With r2SCAN+D3(BJ), we obtain for MgTe in R-3m, #166 ((0001) plane strained biaxially by +1%, remaining dimensions unchanged) (remark: without LO-TO splitting) an ω_max(Γ) of 253 1/cm.
Calculations on Y2Cu2Te in P-6m2, #187 with MN15-L yield a density of electronic states g(E) within roughly 0.2 eV on either side of the Fermi level of 0.626 states/eV per atom.
With LC-ωPBE+SOC, we obtain for HfTiN2S in I4mm, #107 a cell volume per atom of 17.9 A^3/atom.
With DFT-HSE06, we obtain for Sc3Ga in I4/mmm, #139 a calculated VBM–CBM gap of 0.00 eV.